Compound & Space group & Case & Theory & Remark & Change in the work of rigid separation from the pure host value, per iridium atom [eV] & Theoretical cohesive strength for rigid-block separation [GPa] & Peak traction change Δσ$_{max}$/σ$_{max}$,0 relative to the pure crystal [%] \\
\hline
CoSi2 & Fm-3m & cleavage through a sheet of Ir on Co sites in the (111) plane, fluorite-type structure, 2.05 Ir per nm² or 1 per 4 primitive cells of the plane, neutral cell, cut between atomic planes 1.53 Å apart, with Si outermost on both sides & DFT (r2SCAN) & not checked against measurements & -0.48 & 29.3 & -4.6 \\